First-principles data

crystal	symmetry	system	functional	result
VFe₂Pt₂	C2/m	-2% uniaxial strain parallel to [010]	PBEsol+DMFT	largest local d moment surviving at long times in the paramagnet 1.721 Bohr magnetons; largest instantaneous d-shell magnetic moment 2.362 Bohr magnetons; quasiparticle mass enhancement 2.933
TiTaFePt	F4̄3m	lattice parameters set to TiTaFeCo values	PBEsol+DMFT	largest local d moment surviving at long times in the paramagnet 1.123 Bohr magnetons; largest instantaneous d-shell magnetic moment 1.965 Bohr magnetons; quasiparticle mass enhancement 2.137
Ag₄Co	Ibam	-	PBEsol+DMFT	largest local d moment surviving at long times in the paramagnet 1.412 Bohr magnetons; largest instantaneous d-shell magnetic moment 1.746 Bohr magnetons; quasiparticle mass enhancement 5.143
MnIrZn₄	C2/m	+1% uniaxial strain parallel to [100]	PBEsol+DMFT	largest local d moment surviving at long times in the paramagnet 3.335 Bohr magnetons; largest instantaneous d-shell magnetic moment 3.485 Bohr magnetons
Ca₂NbO₄	I4/mmm	-	PBEsol+DMFT	largest local d moment surviving at long times in the paramagnet 0.339 Bohr magnetons; largest instantaneous d-shell magnetic moment 1.490 Bohr magnetons; quasiparticle mass enhancement 1.355
Ta₄TiCrFe₂	P4/mmm	-	PBEsol+DMFT	largest local d moment surviving at long times in the paramagnet 0.365 Bohr magnetons; largest instantaneous d-shell magnetic moment 1.797 Bohr magnetons; quasiparticle mass enhancement 1.375
CrRuP	Pnma	at 7.5 GPa	PBEsol+DMFT	largest local d moment surviving at long times in the paramagnet 2.806 Bohr magnetons; largest instantaneous d-shell magnetic moment 3.230 Bohr magnetons
MnAu₅	Pmmn	-	PBEsol+DMFT	largest local d moment surviving at long times in the paramagnet 3.910 Bohr magnetons; largest instantaneous d-shell magnetic moment 3.990 Bohr magnetons
L12 TiCo₃	Pm3̄m	-	PBEsol+DMFT	largest local d moment surviving at long times in the paramagnet 0.341 Bohr magnetons; largest instantaneous d-shell magnetic moment 1.617 Bohr magnetons; quasiparticle mass enhancement 1.627
PtMn	P4/mmm	-	PBEsol+DMFT	largest local d moment surviving at long times in the paramagnet 3.754 Bohr magnetons; largest instantaneous d-shell magnetic moment 3.885 Bohr magnetons
CrTi₂HfN₄	R3m	at p = 8 GPa	PBEsol+DMFT	largest local d moment surviving at long times in the paramagnet 1.755 Bohr magnetons; largest instantaneous d-shell magnetic moment 2.342 Bohr magnetons
MnPd₂	C2/m	-	PBEsol+DMFT	largest local d moment surviving at long times in the paramagnet 4.084 Bohr magnetons; largest instantaneous d-shell magnetic moment 4.162 Bohr magnetons
TiCoCuAl	F-43m	-	PBEsol+DMFT	largest local d moment surviving at long times in the paramagnet 0.342 Bohr magnetons; largest instantaneous d-shell magnetic moment 1.616 Bohr magnetons; quasiparticle mass enhancement 1.345
Y₂Pt₃PdGa₂	P3m1	-	PBEsol+DMFT	largest local d moment surviving at long times in the paramagnet 0.015 Bohr magnetons; largest instantaneous d-shell magnetic moment 0.734 Bohr magnetons; quasiparticle mass enhancement 1.002
Y₃Co₇Au₂	R3̄m	-	PBEsol+DMFT	largest local d moment surviving at long times in the paramagnet 0.645 Bohr magnetons; largest instantaneous d-shell magnetic moment 1.565 Bohr magnetons; quasiparticle mass enhancement 2.067
Mg2ScNi9	R-3m	+2% biaxial strain in the (0001) plane	PBEsol+DMFT	largest local d moment surviving at long times in the paramagnet 0.176 Bohr magnetons; largest instantaneous d-shell magnetic moment 1.002 Bohr magnetons; quasiparticle mass enhancement 1.785